| crystal | space group | system | method | remark | result | measured |
|---|---|---|---|---|---|---|
| monoclinic indium gallium aluminum arsenide (InGaAlAs3) | C2, #5 | - | HSE06 | - | calculated widest DOS gap near the Fermi level EF 1.350 eV; calculated HOMO-LUMO gap 1.350 eV | - |
| WMoSiGe3 | Cm | (010) surface, 6.5 Å film | PBEsol | - | work function Φ 4.8 eV | - |
| tetragonal intermetallic Ti2Ni2Al | P4/mbm, #127 | Cu(Ni) defect, sublattice concentration 1/12 | HSE06 | doubtful: it includes the strain energy of another functional's geometry | substitutional energy 0.7 eV | - |
| tetragonal intermetallic Ba2MgZn3Ga4 | P-4m2, #115 | Va(Ga)× defect (site 1 of 3), pure-element reservoirs, 30-atom supercell | HSE06 | doubtful: it includes the strain energy of another functional's geometry | defect formation enthalpy ΔHf 0.9 eV | - |
| tetragonal barium calcium zinc nitride (BaCaZnN2) | I4mm, #107 | - | HISS | doubtful | hole conductivity effective mass (directional harmonic mean) 0.742 m_e | - |
| triclinic intermetallic Ba3Sr3Ca8 | P-1, #2 | Va(Sr)× defect (next to 4 Ba, 6 Ca and 2 Sr), pure-element reservoirs, 28-atom supercell | HSE06 | doubtful: it includes the strain energy of another functional's geometry | defect formation enthalpy ΔHf 0.8 eV | - |
| orthorhombic intermetallic LaNiAu2 (001) | Cmcm, #63 | 15.0 Å thin film | vdW-DF3-opt2 | - | work function Φ 4.6 eV | - |
| SrMoNiP2 | I-4m2 | (100) surface, 7.8 Å film | HSE06 | doubtful: it includes the strain energy of another functional's geometry | γ_surf 1.4 J/m^2 | - |
| ZrNb2VN4 | Pmm2 | - | TPSS | doubtful: it includes the strain energy of another functional's geometry | heat of formation -1.2 eV atom⁻¹ | - |
| triclinic Pb8STe7 | P-1, #2 | Sn(Pb) defect (site 2 of 4), sublattice concentration 1/16 | BLYP | doubtful: it includes the strain energy of another functional's geometry | substitutional energy 0.3 eV | - |
| rhombohedral Sr3V2O8 (strontium orthovanadate) | R-3m, #166 | Ir(Sr) defect (10-fold site), sublattice concentration 1/6 | DSH | - | calculated widest DOS gap near the Fermi level EF 4.030 eV; calculated HOMO-LUMO gap 4.030 eV; M_tot per cell 3 Bohr magnetons | undoped Sr3V2O8 (rhombohedral, R-3m): optical gap = 3.85 eV (fundamental absorption boundary, optical absorption) |
| tetragonal intermetallic MgTiPdIn | P4mm, #99 | - | r2SCAN | - | unit-cell parameter a 3.094 Å; lattice parameter c 7.578 Å | - |
| monoclinic BiSbSeTe2 | Cm, #8 | - | vdW-DF | - | calculated widest DOS gap near the Fermi level EF 0.610 eV; calculated HOMO-LUMO gap 0.610 eV | - |
| triclinic intermetallic Ta7Mo | P-1, #2 | Hf(Ta) defect (next to 4 Mo and 4 Ta), sublattice concentration 1/28 | r2SCAN | - | substitutional energy 0.3 eV | - |
| orthorhombic intermetallic CuZn2Al (100) | Pmmn, #59 | 8.6 Å thin film | PBEsol | - | work function Φ 4.5 eV | - |
| trigonal magnesium zinc phosphide (MgZn2P2) | P-3m1, #164 | (11-20) surface, 9.8 Å thin film | LAK | doubtful: it includes the strain energy of another functional's geometry | γ_surf 0.8 J/m^2 | - |